- Co₂Pt₂NiAl (space group P4mm): r²SCAN D(E) averaged from about 0.2 eV below to about 0.2 eV above EF 0.675 states/eV per atom, spin polarization ratio near the Fermi energy -31.58 %, maximum local spin moment 2.184 μ_B
- Nb₂Ru (space group I4/mmm): r²SCAN D(E) averaged from about 0.2 eV below to about 0.2 eV above EF 0.842 states/eV per atom, Fermi-surface average of vF 4.156 10⁵ m/s, shear modulus (VRH average) 65.66 GPa, VRH Young's modulus 179.7 GPa, single-crystal elastic constant C11 308.4 GPa, single-crystal elastic constant C12 233.8 GPa